Calculated properties

crystal & symmetry & case & theory & result \\
\hline
WNi$_{5}$Al$_{4}$ & P4/mmm & -3% biaxial strain parallel to (001) & PET-MAD-S 1.6 (machine-learned potential) & E(ε) − E(0) 10.70 meV per atom; average in-plane stress (tensile positive) -4.620 GPa \\
Y$_{3}$RhAgPdGa$_{3}$ & P$\bar{6}$ & under uniaxial strain of +0.75% in the [11$\bar{2}$0] direction & CHGNet 0.3.0 (machine-learned potential) & E(ε) − E(0) 0.065 meV per atom; longitudinal stress in uniaxial tension (+) or compression (−) 0.126 GPa \\
Ge3Se4 & C2/m & +1.6% biaxial strain in the (010) plane & MACE-MPA-0 (machine-learned potential) & E(ε) − E(0) 2.529 meV per atom; average in-plane stress (tensile positive) 1.040 GPa \\
ZnGaAsS & R3m & +0.8% biaxial strain parallel to (0001) & PET-MAD-S 1.6 (machine-learned potential) & E(ε) − E(0) 1.198 meV per atom; average in-plane stress (tensile positive) 1.129 GPa \\
V$_{2}$FeCo$_{3}$ & C2 & +3% biaxial strain parallel to (001) & PET-OMat-S (machine-learned potential) & E(ε) − E(0) 21.67 meV per atom; average in-plane stress (tensile positive) 9.598 GPa \\
L12 titanium trialuminide & - & +1.5% biaxial strain parallel to (001) & EAM (force field) & E(ε) − E(0) 3.712 meV per atom; average in-plane stress (tensile positive) 2.288 GPa \\
Zr2MoGe2 & P4/mbm & +3% biaxial strain in the (100) plane & DFT-PBEsol & E(ε) − E(0) 21.36 meV per atom; average in-plane stress (tensile positive) 6.801 GPa \\
stannite Cu$_{2}$HgGeS$_{4}$ & - & +2% equibiaxial strain in (100), other strain components zero & r2SCAN+D3(BJ)-ATM+SOC & E(ε) − E(0) 7.938 meV per atom; average in-plane stress (tensile positive) 3.103 GPa \\
zircon scandium orthovanadate & - & -3.6% axial strain along [001] at fixed cross-section & vdW-DF3-opt2 & E(ε) − E(0) 16.38 meV per atom; longitudinal stress in uniaxial tension (+) or compression (−) -12.74 GPa \\
CuFeBr$_{2}$I$_{2}$ & P1 & +2% biaxial strain parallel to (001) & MACE-MPA-0 (machine-learned potential) & E(ε) − E(0) 0.558 meV per atom; average in-plane stress (tensile positive) 0.122 GPa \\
La2Ir4GeSi3 & P-4m2 & -3.6% biaxial strain in the (001) plane, other dimensions held & DFT (r2SCAN) & E(ε) − E(0) 63.73 meV per atom; average in-plane stress (tensile positive) -17.13 GPa \\
NaZrPO$_{5}$ & C2/c & +3.6% biaxial strain parallel to (001) & MACE-MPA-0 (machine-learned potential) & E(ε) − E(0) 15.76 meV per atom; average in-plane stress (tensile positive) 5.099 GPa \\